Simulation summary

At the HSE06 hybrid DFT level, Ir2Mo (100) (space group #62) (d_slab = 4.8 Å) shows a calculated bandgap energy of 0.0 eV.
At the GGA-PBEsol level, AlCuPt2 (space group #139) shows a calculated bandgap energy of 0.0 eV.
At the r2SCAN meta-GGA level, PdNiSr4Ra2O10 (space group #12) shows a calculated bandgap energy of 0.0 eV.
At the r2SCAN meta-GGA level, AlGa4N2P3 (11-20) (space group #160) (d_slab = 3.6 Å) shows a calculated bandgap energy of 2.7 eV.
At the GAM level, Sc5BiSb3Te (space group Cm) shows a calculated bandgap energy of 0.0 eV.
According to HSE06 hybrid DFT, CuIr (space group #129) has a calculated bandgap energy of 0.0 eV.
According to GGA-PBEsol, NiRhFeMo (100) (space group #119) (d_slab = 5.5 Å) has a calculated bandgap energy of 0.0 eV.
At the r2SCAN meta-GGA level, a film with its surfaces parallel to the (10-10) planes of Ti2Ge (thickness of about 12 Å, with substitution of the outermost Ti by W) shows a calculated bandgap energy of 0.0 eV.
According to r²SCAN+D3(BJ), VNbS5 (space group #11) has a calculated bandgap energy of 0.0 eV.
At the HSE06 hybrid DFT level, neptunium antimonide (space group #225) shows a calculated bandgap energy of 0.0 eV.
According to HSEsol, In2Ag6Ni3 (space group #12) has a calculated bandgap energy of 0.0 eV.
At the HSE12 level, the (100) surface of Hg2SeTe (space group Pmn21) (4.5 Å film) shows a calculated bandgap energy of 2.2 eV.
At the r²SCAN0 level, Fe2SrO6 (space group #162) shows a calculated bandgap energy of 3.1 eV.
According to r2SCAN meta-GGA, InPdPtLa (11-20) (space group #187) (d_slab = 9.2 Å) has a calculated bandgap energy of 0.0 eV.
At the HSE06 hybrid DFT level, the (100) surface of FrNa2AsS4 (space group I-42m) (3.6 Å film) shows a calculated bandgap energy of 3.0 eV.
At the HSE06 hybrid DFT level, InZr4Ti (space group #10) shows a calculated bandgap energy of 0.0 eV.